With r2SCAN with HSE06 band edges, we obtain for Mn on the Sc site in Y2ScN3 (P-3m1, no. 164) (remark: further charges may be stable) an Ec − ε(+/0) of 0.11 eV.
Calculations on C on the O site in lithium metagermanate (Cmc21, no. 36) (Wyckoff position 4a (0, 0.37, 0.86)) with r2SCAN with HSE06 band edges (remark: further charges may be stable) yield an Ec − ε(-/2-) of 0.63 eV.